Simulation summary

Q: What does HSE06 give for a silicon vacancy near the interface of SiO2 with the (001) surface of relaxed Si0.25Ge0.75 (d_int = 8.0 Å in Si0.25Ge0.75 (interface #1), 1NN shell: 3 Ge, 1 Si) (remark: one site in one model; one charge is only metastable; includes a wider rearrangement of the stack; not converged with the cell's size; this method missed its lab check)?
A: The transition level above valence band of Si0.25Ge0.75 (-2/-3) is 0.84 eV, the transition level below conduction band of Si0.25Ge0.75 (-2/-3) is -0.01 eV, the transition level above valence band of amorphous SiO2 (-2/-3) is 5.21 eV, the transition level below conduction band of amorphous SiO2 (-2/-3) is 2.26 eV, the transition level above valence band of Si0.25Ge0.75 (-3/-4) is 1.14 eV and the transition level below conduction band of Si0.25Ge0.75 (-3/-4) is -0.31 eV.